First-principles data

With r2SCAN+rVV10 on rev-vdW-DF2 geometries, we obtain for an ordered monolayer of the aminosilane C16H21NSi (O-H* + R-SiMe2(NMe2) → O-SiMe2R* + HNMe2, R = biphenyl-4-yl) on 4H-SiC(0001), with one OH on each top Si atom (remark: not checked against measurements; on the hexagonally stacked one of this polytype's two terraces; a small difference, which magnifies errors) a reaction energy per additional molecule as coverage goes from 2.44 to 3.05 nm⁻² (negative if favourable) of -0.3 eV. Calculations on Ti at the coincidence interface of Cu(111) with Al-terminated wurtzite AlN(0001) (one solute atom per 0.72 nm², matched at 13:9 surface cells, rotated by 13.9°, AlN strained by -2.2% and -2.2%) with RPBE (remark: the same calculation in r2SCAN missed its lab check; an idealized interface, with no sites tried inside the AlN; the conductor would break within itself first; includes a transfer of charge that parted faces wouldn't have) yield a Rice-Wang change in work of separation per solute atom, solute on the AlN fracture surface (negative if embrittling) of 1.54 eV. With DFT-HSE06, we obtain for magnesium on the hafnium site complexed with fluorine on the oxygen site in ferroelectric orthorhombic HfO2 (charge 0, spin 1/2, on the O site with 3 Hf at a mean 2.10 Å, about C1 symmetry, nucleus: O with 1 Mg at 2.10 Å and 2 Hf at 2.24 to 2.27 Å, with the most spin) (remark: this charge is never the stable one; the electron may be partly the host's own) a ¹⁷O HFC principal value Aii (lowest in magnitude) of 78.2 MHz, a ¹⁷O HFC principal value Aii (second largest in magnitude) of 79.5 MHz, a ¹⁷O A-tensor eigenvalue of largest magnitude of -299 MHz and a core spin-polarisation contribution to A_iso(¹⁷O) of 107 MHz. With DFT-r2SCAN, we obtain for a potassium interstitial defect complexed with gallium on the silicon site in α-quartz O2Si (in its lowest form at each charge) (remark: not checked against measurements) a (+/0) donor level above the valence band of 0.03 eV.